Computed values

Formula & Space group & System & Functional & Remark & Result & experiment \\
\hline
Cs2TlAgCl6 & Fm-3m & - & HSE06 hybrid DFT & - & calculated min. direct gap 0.66 eV & band gap = 1.96 eV (double perovskite, direct, parity-forbidden transition) \\
AlGa$_{2}$AsSe$_{3}$ & Cm & - & r2SCAN+rVV10 & - & volume per atom 24 Å³/atom & - \\
Ga$_{4}$SbAs$_{3}$ & Pmn2$_{1}$ & - & r2SCAN+rVV10 & - & volume per atom 24 Å³/atom & - \\
Si-face 3C-SiC(111) terminated with 2/3 ML CN and 1/3 ML I under −1% strain & - & - & DFT (PBEsol) & counted from the hydrogen-terminated face & Δ(surface stress) -6.19 N/m & - \\
c-AlN with 10^16.5 cm⁻³ of Mg incorporated during growth (650 °C, anion share 1, 10^0 bar hydrogen) and a subsequent anneal at 650 °C & - & - & VASP (PBEsol with hybrid band edges) & hydrogen from H2 or its compound with the anion, whichever gives it the lower chemical potential & acceptor energy level 0.444 eV & - \\
TiAu$_{2}$PdO$_{6}$ & C2/m & - & HSE06 hybrid DFT & - & calculated min. direct gap 2.92 eV & - \\
iron diantimonide (FeSb$_{2}$) & Pnnm & - & r2SCAN meta-GGA & - & density 7.87 g/cm^3; formation energy with respect to competing phases 74 meV per atom; cohesive energy per atom 3.18 eV per atom; total DOS at the Fermi energy 0.17 per eV per atom & density = 8.16 g/cm³ (loellingite, 298 K) \\
ThSb2Te & Cmcm & - & r2SCAN+rVV10 & - & E$_{f}$ -0.9 eV per atom & - \\
AgPdH & P4/mmm & - & r2SCAN meta-GGA & - & density 10.30 g/cm^3; cohesive energy per atom 3.18 eV per atom; total DOS at the Fermi energy 0.15 per eV per atom & - \\
TaGeSb & P4/nmm & - & r2SCAN meta-GGA & - & density 10.90 g/cm^3; formation energy with respect to competing phases 16 meV per atom; cohesive energy per atom 5.00 eV per atom; total DOS at the Fermi energy 0.29 per eV per atom & - \\
MAB phase AlMo$_{2}$B$_{2}$(0 4 1) & Cmmm & - & r2SCAN+rVV10 & - & work function Φ 4.6 eV & - \\
Ni3InN & Pm-3m & (210) surface, no spin & r2SCAN+rVV10 & - & surface energy γ 1.9 J m-2 & - \\
GaGeTe & R-3m & (0001) surface & r2SCAN+rVV10 & - & surface energy γ 0.1 J m-2 & - \\
BiIO$_{6}$ & R3 & - & r2SCAN+rVV10 & - & density 6.14 g/cm^3; formation energy with respect to competing phases 277 meV per atom; cohesive energy per atom 3.02 eV per atom & - \\
VBaN$_{2}$ & P4/nmm & - & r2SCAN meta-GGA & - & E$_{f}$ -1.2 eV per atom & - \\
KCu3S2 & P-3m1 & - & r2SCAN meta-GGA & - & density 3.49 g/cm^3; formation energy with respect to competing phases -14 meV per atom; cohesive energy per atom 3.67 eV per atom & KCu3S2 (CsAg3S2 type, C2/m): density = 4.46 g/cm³ (X-ray density, X-ray diffraction) \\